Computed values

With r²SCAN+rVV10, we obtain for a neutral S vacancy (site 1 of 2) in K2CdSnS4 in C2 (32-atom cell, from the pure elements) a formation enthalpy of 2.03 eV. Calculations on a neutral vacancy on the O sublattice (V_O) (site 4 of 4) in HFeO₂ in P1, No. 1 (32-atom cell, from the pure elements) with rVV10 yield a formation enthalpy of 3.72 eV.